Relaxed structures from a DFT study of Li on Ga's site next to S on O's site in Ga2O3 (C2/m); on the Ga site with 4 O at a mean 1.84 Å and the O site with 3 Ga at a mean 1.91 Å

They can include metastable forms, forms that only their symmetry keeps from distorting, and reference structures, such as a clean host or a free molecule. Many lattices were held, and may come from another functional. Learned potentials proposed many of the starting structures, and made any amorphous part.

A supercell with the defect (67 Ga, 1 Li, 101 O and 1 S atoms, charge -1, net moment 1 μB), relaxed in HSE06:
170
Lattice="-3.3507 -4.5598 -11.2842 -1.3888 -12.1593 5.641 -10.8679 6.0797 -5.6454" pbc="T T T"
Ga -13.519 1.513 -15.258
O -13.069 -4.555 -13.501
O -13.077 -1.517 -13.496
O -13.081 1.514 -13.485
Ga -10.162 -3.026 -12.964
Ga -10.172 0.023 -12.941
O -9.191 -4.55 -12.657
O -9.188 -1.506 -12.655
Ga -13.398 -6.08 -12.345
Ga -13.426 -3.032 -12.349
Ga -13.422 0.002 -12.331
O -11.515 -6.075 -11.67
O -11.516 -3.02 -11.677
O -11.52 0.006 -11.651
O -5.398 -4.564 -11.622
O -13.576 -7.61 -10.935
O -7.447 -6.081 -10.917
O -13.583 -4.539 -10.943
O -7.436 -3.027 -10.917
O -13.578 -1.508 -10.933
Ga -11.639 -7.696 -10.295
Ga -11.645 -4.45 -10.306
Ga -11.676 1.557 -10.257
Ga -11.679 -10.678 -10.219
Ga -5.561 -6.082 -10.231
Ga -5.555 -3.04 -10.228
Ga -11.68 -1.465 -10.232
O -9.738 -7.613 -9.932
O -3.645 -6.083 -9.91
O -9.742 -4.541 -9.936
O -9.76 -1.501 -9.923
O -9.767 1.532 -9.914
Ga -8.759 -9.135 -9.611
Ga -8.783 -6.076 -9.6
Ga -8.767 -3.017 -9.611
Ga -8.775 0.017 -9.624
O -12.035 -12.183 -9.07
O -12.01 -9.178 -9.088
O -5.887 -7.611 -9.09
O -5.895 -4.561 -9.077
O -12.01 -2.967 -9.099
O -5.866 -1.512 -9.077
O -12.023 0.042 -9.085
O -12.021 3.057 -9.08
S -12.148 -6.07 -8.749
O -8.25 -9.148 -7.857
O -8.237 -6.079 -7.86
O -8.252 -3.007 -7.861
O -8.317 0.01 -7.852
O -8.314 -12.163 -7.845
Ga -5.445 -10.648 -7.317
Ga -11.535 -9.046 -7.304
Ga -5.462 -7.603 -7.309
Ga -5.458 -4.563 -7.301
Ga -11.533 -3.104 -7.316
Ga -5.419 -1.515 -7.297
Ga -11.553 -0.012 -7.314
Ga -11.563 3.038 -7.31
O -4.444 -12.162 -7.025
O -10.573 -10.625 -7.023
O -4.465 -9.12 -7.029
O -10.494 -7.626 -7.003
O -4.469 -6.085 -7.016
O -10.494 -4.528 -7.016
O -4.463 -3.054 -7.01
O -10.571 -1.526 -7.033
O -10.574 1.519 -7.018
O -10.574 4.554 -6.993
Ga -8.663 -13.675 -6.683
Ga -8.668 -10.635 -6.687
Ga -8.673 -7.603 -6.718
Ga -8.673 -4.552 -6.723
Ga -2.545 -3.041 -6.672
Ga -8.667 -1.519 -6.695
Ga -8.661 1.523 -6.699
Li -11.316 -6.074 -6.534
O -6.768 -13.684 -6.009
O -6.766 -10.654 -6.003
O -12.909 -9.122 -6.016
O -6.787 -7.607 -6.002
O -6.79 -4.554 -6.001
O -6.767 -1.502 -6.006
O -6.769 1.526 -6.009
O -13.01 -6.08 -5.841
O -8.822 -12.162 -5.277
O -8.81 -9.154 -5.26
O -8.822 -6.081 -5.264
O -2.712 -4.567 -5.276
O -8.814 -3.006 -5.27
O -2.749 -1.572 -5.264
O -8.828 0.01 -5.288
O -8.83 3.037 -5.28
Ga -6.931 -12.156 -4.601
Ga -6.949 -9.12 -4.59
Ga -13.107 -7.556 -4.58
Ga -6.957 -6.079 -4.604
Ga -6.955 -3.037 -4.599
Ga -6.94 -0.002 -4.608
Ga -6.941 3.031 -4.596
O -5.031 -15.212 -4.277
O -5.017 -12.16 -4.289
O -5.035 -9.106 -4.284
O -5.042 -6.075 -4.271
O -11.16 -4.581 -4.256
O -5.053 -3.046 -4.256
O -11.151 -1.527 -4.28
O -5.039 0.004 -4.251
O -11.153 1.515 -4.28
O -11.163 -7.578 -4.25
Ga -4.054 -13.69 -3.985
Ga -4.057 -10.626 -3.99
Ga -10.174 -9.101 -3.994
Ga -4.047 -7.59 -3.983
Ga -10.141 -6.081 -3.955
Ga -4.05 -4.557 -3.981
Ga -10.173 -3.055 -4
Ga -4.065 -1.525 -3.969
Ga -10.166 -0.007 -3.992
Ga -10.175 3.037 -3.987
O -7.255 -10.646 -3.427
O -7.287 -7.597 -3.432
O -7.297 -4.56 -3.437
O -7.283 -1.512 -3.441
O -7.289 1.517 -3.443
O -3.635 -13.691 -2.204
O -3.637 -10.627 -2.208
O -9.715 -9.113 -2.211
O -3.598 -7.591 -2.21
O -9.696 -6.084 -2.184
O -3.595 -4.555 -2.207
O -9.719 -3.047 -2.217
O -3.607 -1.521 -2.195
O -3.602 1.523 -2.193
Ga -6.797 -10.643 -1.652
Ga -6.829 -7.595 -1.661
Ga -6.816 -4.558 -1.678
Ga -6.823 -1.512 -1.673
O -5.817 -12.161 -1.35
O -5.842 -9.105 -1.365
O -5.839 -6.076 -1.372
O -11.964 -4.563 -1.359
O -5.842 -3.037 -1.375
Ga -10.062 -4.562 -1.051
Ga -3.876 -12.159 -1.028
Ga -3.922 -9.114 -1.036
Ga -10.056 -7.606 -1.039
Ga -3.923 -6.078 -1.05
Ga -3.93 -3.039 -1.039
Ga -3.929 0 -1.038
O -2.035 -9.114 -0.377
O -8.165 -7.602 -0.355
O -2.031 -6.078 -0.375
O -8.16 -4.569 -0.379
O -2.037 -3.04 -0.368
O -4.132 -10.585 0.375
O -4.087 -7.59 0.362
O -10.219 -6.088 0.367
O -4.084 -4.566 0.357
Ga -2.188 -7.622 1.022
Ga -2.195 -4.571 1.037
Ga -2.234 -10.678 1.063
O -6.429 -9.112 1.389
O -6.408 -6.088 1.368
Ga -5.442 -10.634 1.673
Ga -5.418 -7.605 1.665
O -2.534 -9.128 2.201
O -2.528 -6.096 2.189
O -2.613 -12.157 2.295
Ga -2.088 -12.164 4.024
Ga -2.081 -9.123 3.973
